DFT (r2SCAN) gives LuTaSe4 [P2/c] (remark: without LO-TO splitting) a highest zone-center phonon frequency of 267 cm⁻¹.

PET-OMAD-S (machine-learned potential) gives monoclinic CdLi2GeS2Se2 [#5] (remark: without LO-TO splitting) a highest zone-center phonon frequency of 394 cm⁻¹.

BEEF-vdW gives BaSiP2O8 [C2/m] (remark: without LO-TO splitting) a highest zone-center phonon frequency of 1160 cm⁻¹.

DFT (PBEsol) gives orthorhombic NiCu3La6 [#38] (remark: without LO-TO splitting) a highest zone-center phonon frequency of 126 cm⁻¹.

DFT (PBEsol) predicts that rhombohedral Sn6AuNi5 [#148] (-1.5% isotropic strain within the (0001) plane) (remark: without LO-TO splitting) has a highest zone-center phonon frequency of 251 cm⁻¹.

PET-MAD-S 1.6 (machine-learned potential) predicts that tetragonal AlCuSiSe4 [#82] (remark: without LO-TO splitting) has a highest zone-center phonon frequency of 411 cm⁻¹.

MACE-MPA-0 (machine-learned potential) predicts that Ru2Ni2GeSi [P4mm] (remark: without LO-TO splitting) has a highest zone-center phonon frequency of 311 cm⁻¹.

MACE-MPA-0 (machine-learned potential) predicts that tetragonal CuMoZr2 [#123] (remark: without LO-TO splitting) has a highest zone-center phonon frequency of 170 cm⁻¹.